Calculated properties

monoclinic strontium orthosilicate (temperature: 300) was studied in Boltzmann equation in PBEsol, where its average phonon thermal conductivity at 300 K from Boltzmann transport with the PBEsol functional equals 1.69 W m-1 K-1, its lowest directional κL at 300 K from the PBEsol phonon Boltzmann transport equation equals 1.42 W m-1 K-1, its ratio of highest to lowest directional lattice thermal conductivity at 300 K from the Boltzmann transport equation with PBEsol equals 1.49, its average fractional linewidth Γ/ω at T = 300 K from the phonon BTE with PBEsol force constants equals 3.60 % and its interband tunnelling share of κ_lat at 300 K (Boltzmann equation, PBEsol functional) equals 26.00 %. MnP-type ZrTe (space group Pnma) was studied in the Boltzmann equation for a metal (on r²SCAN's electron-phonon coupling, with PBEsol's spin-orbit correction), where its conduction-electron mean free path at 300 K calculated with r2SCAN plus any correction for spin-orbit interaction equals 5.7 nm, its resistivity due to electron-phonon scattering at 300 K equals 85.85 μΩ·cm, its line resistivity at 8 nm linewidth and 300 K (square cross-section, r2SCAN with any spin-orbit coupling correction) equals 105.0 μΩ·cm, its electron Drude lifetime τD at T = 300 K from r2SCAN, with spin–orbit correction if any equals 15.0 fs, its resistivity anisotropy ρ_max/ρ_min (r2SCAN, with any spin-orbit correction) equals 1.58 and its lowest principal value of ρe-ph at 300 K from r2SCAN with any correction for spin-orbit interaction equals 73.08 μΩ·cm. Within r²SCANh, orthorhombic TlGaO2 (space group Ima2, #46) is found to have a calculated band gap Eg of 3.36 eV. rhombohedral Sc5N4 (space group R-3m, #166) was studied in r2SCAN, where its volumetric mass density equals 4.01 g/cc, its decomposition energy ΔEd (compound minus competing phases) equals 16 meV per atom, its cohesion energy equals 6.31 eV/atom and its total density of states (TDOS) at EF equals 0.28 per eV per atom. Within r²SCAN+rVV10, tetragonal ZnIn2SnP4 (space group I-4, #82) is found to have a V/N of 23.9 Å³ per atom. Within r2SCAN, hexagonal CeNiTl (space group P-62m, #189) is found to have a volumetric mass density of 10.26 g/cc, a decomposition energy ΔEd (compound minus competing phases) of 68 meV per atom, a cohesion energy of 3.90 eV/atom and a total density of states (TDOS) at EF of 1.35 per eV per atom. tetragonal Sr2CuFeO3S (space group P4/nmm, #129) was studied in r²SCAN with the gap of HSE06, with independent particles, where its imaginary part of the film's refractive index at 193 nm equals 0.87, its n (film, λ = 193 nm) equals 2.11 and its thickness needed to block 193 nm light to OD 3 equals 121 nm. Within r2SCAN, hexagonal Hf2InN (space group P6_3/mmc, #194) is found to have an enthalpy of formation of -1.16 eV/atom. triclinic Mn5Fe4O12 (space group P-1, #2) was studied in r²SCAN+U, where its enthalpy of formation equals -1.90 eV/atom. Within Boltzmann equation in PET-OMAD, on a structure that the potential relaxed and DFT didn't, rhombohedral Bi10Te3 (space group R-3m, #166) (temperature: 300) (remark: without scattering by electrons; metallic, and in good metals electrons carry most of the heat; the lattice part leaves out scattering by electrons, so may be too high) is found to have a b-axis lattice thermal conductivity at 300 K (machine-learned interatomic potential, phonon BTE) of 1.54 W m-1 K-1 and a c-axis lattice thermal conductivity at 300 K from the Boltzmann transport equation with a machine-learned potential of 1.32 W m-1 K-1. tetragonal BaMn2Sb2 (space group I4/mmm, #139) was studied in r2SCAN, where its volumetric mass density equals 5.78 g/cc, its decomposition energy ΔEd (compound minus competing phases) equals -88 meV per atom and its cohesion energy equals 3.47 eV/atom. Within r2SCAN, trigonal Ca2Ga3Ge (space group P3m1, #156) is found to have an Ep,mid/Ep,max of the three principal plasma energies of 1, a solar absorptivity of a planar surface of 53 %, a light transmittance τv of a layer of thickness 200 nm under daylight illumination of 0.00 %, a plasmonic figure of merit −ε′/ε″ at 555 nm of 0.00, a power reflection coefficient at 555 nm of 42 % and a difference in reflectivity between polarization directions at a wavelength of 555 nm of 21 points.